| crystal | space group | theory | volume [Å³/atom] |
|---|---|---|---|
| NaNi₇Mo₈O₃₂ | P1 | r²SCAN | 10.7 |